First-principles data

When rhombohedral Mg₂ScSbO₆ (R3) is calculated with DFT-r2SCAN, the bulk-to-shear modulus ratio is 1.74, the longitudinal wave velocity is 8.03 km/s, the S-wave velocity V_S is 4.58 km/s, the average acoustic velocity is 5.09 km/s, the Debye characteristic temperature is 681 K and the lower limit of lattice thermal conductivity is 1.9 W/m-K.
We ran DFT-r2SCAN on hexagonal Cs₃Mo₂O₆F₃ (P6₃/mmc) and found that its bulk-to-shear modulus ratio is 2.03, its longitudinal wave velocity is 2.99 km/s, its S-wave velocity V_S is 1.63 km/s, its average acoustic velocity is 1.82 km/s, its Debye characteristic temperature is 202 K and its lower limit of lattice thermal conductivity is 0.48 W/m-K.
We ran DFT-r2SCAN on tetragonal MnPt₂Au (P4/mmm) (remark: metallic, and in good metals electrons carry most of the heat) and found that its bulk-to-shear modulus ratio is 2.85, its longitudinal wave velocity is 4.10 km/s, its S-wave velocity V_S is 2.00 km/s, its average acoustic velocity is 2.25 km/s, its Debye characteristic temperature is 268 K and its lower limit of lattice thermal conductivity is 0.72 W/m-K.
We ran DFT-r2SCAN on rhombohedral ZrFe₆Ge₄ (R3̄m) (remark: metallic, and in good metals electrons carry most of the heat) and found that its bulk-to-shear modulus ratio is 2.43, its longitudinal wave velocity is 5.38 km/s, its S-wave velocity V_S is 2.78 km/s, its average acoustic velocity is 3.11 km/s, its Debye characteristic temperature is 387 K and its lower limit of lattice thermal conductivity is 1.1 W/m-K.